## ordered Sc<sub>0.8</sub>Al<sub>0.2</sub>N (No. 87)
PET-OMAD-S (machine-learned potential) results
bulk modulus: 209 GPa

## InGa<sub>3</sub>Al<sub>2</sub>Sb<sub>6</sub> (indium gallium aluminum antimonide) (No. 156)
PET-OMat-S (machine-learned potential) results
bulk modulus: 42 GPa

## Hf5C2N3 (I4/mmm)
PET-MAD-S 1.6 (machine-learned potential) results
bulk modulus: 222 GPa

## In4AlP4Sb (Cm)
MACE-MPA-0 (machine-learned potential) results
bulk modulus: 66 GPa

## ordered Ta<sub>0.5</sub>Nb<sub>0.5</sub>P (No. 8)
MACE-MPA-0 (machine-learned potential) results
bulk modulus: 214 GPa

## ordered InSb<sub>0.25</sub>As<sub>0.75</sub> (No. 215)
optB88-vdW results
bulk modulus: 46 GPa

## ordered In<sub>0.5</sub>Ga<sub>0.5</sub>Se (No. 164)
PBE+D3(BJ) results
bulk modulus: 28 GPa

## L12-ordered Au<sub>3</sub>Ag
MACE-MPA-0 (machine-learned potential) results
bulk modulus: 118 GPa

## Ni-In compound NiIn<sub>2</sub> (No. 140)
PET-OMat-S (machine-learned potential) results
bulk modulus: 57 GPa

## ordered AlSb<sub>0.4</sub>As<sub>0.6</sub> (No. 8)
PET-MAD-S 1.6 (machine-learned potential) results
bulk modulus: 59 GPa

## ordered In<sub>0.25</sub>Ga<sub>0.25</sub>Al<sub>0.5</sub>Sb (No. 6)
DFT-LDA results
bulk modulus: 54 GPa

## LaCsNF (No. 160)
PET-MAD-S 1.6+D3(BJ) (machine-learned potential) results
bulk modulus: 53 GPa

## ScGaO<sub>3</sub> (scandium gallium oxide) (No. 155)
GGA-PBEsol results
bulk modulus: 201 GPa

## ordered LiIn<sub>0.75</sub>Ga<sub>0.25</sub>Se<sub>2</sub> (No. 160)
MACE-MPA-0+D3(BJ) (machine-learned potential) results
bulk modulus: 37 GPa

## cubic CdCsCl<sub>3</sub> (No. 221)
RPBE results
bulk modulus: 28 GPa

## Y<sub>2</sub>Sc<sub>3</sub>N<sub>5</sub> (yttrium scandium nitride) (No. 71)
DFT-LDA results
bulk modulus: 202 GPa